Calculated properties

At the LDA+SOC level, MgY2Ag in P4mm shows a computed E$_g$ of 0.0 eV. At the rigid-ion Morse (force field) level, the barium strontium oxide BaSr$_2$O$_3$ in Immm shows a Hill-averaged shear modulus G$_H$ of 36.22 GPa, a VRH Young's modulus of 92.23 GPa, a Voigt-Reuss-Hill Poisson ratio ν$_{VRH}$ of 0.273, a longitudinal sound velocity v$_l$ (polycrystalline) of 4.609 km/s, a speed of sound (shear waves, polycrystal) of 2.574 km/s and a Debye temperature from elastic constants of 324.0 K. According to PBEsol0, wurtzite CdS in P63mc has a computed minimum direct band gap of 2.473 eV. Measurements on it find a band gap of 2.42 eV (hexagonal). According to r²SCAN, intermetallic NbCuNi$_6$ in Cmmm (-2% (001) biaxial strain) has a mean atomic volume of 11 Å^3/atom.